Computed values

crystal	space group	system	functional	remark	volume [Å³ per atom]
Mg2.25Sn0.75N2	Ia-3	random solid solution	DFT (r2SCAN)	The cell didn't keep the structure that is given, since its atoms moved up to 1.9 Å from their sites and it was strained by 6%, so its values are those of a distorted form	14.0
Gd2Ti1.25Sn0.75O7	Fd-3m	random solid solution	DFT (r2SCAN)	-	12.4